Task: estimate the PBEsol, with HSE06's band energies result for AlBePTe in R3m, No. 160 (carriers: electrons).
Answer: conduction-band valley factor 3.6

Task: estimate the PBEsol, with HSE06's band energies result for aluminum antimonide (AlSb) (carriers: electrons).
Answer: conduction-band valley factor 7.4